We ran HSE06-D3(BJ)//r2SCAN+rVV10 on the reaction O-H* + Sn(tBu)(NMe2)3 → O-Sn(tBu)(NMe2)2* + HNMe2 (first ligand exchange) on low-cristobalite SiO2(101) with 4.9 single silanol groups per square nanometre (1.63 nm² supercell) (remark: r2SCAN+rVV10 missed its lab check on barriers; no saddle was found; the barrier from the intact adsorbed state is unknown) and found that its overall energy barrier including desorption (largest rise from any state to a later one) is 0.27 eV.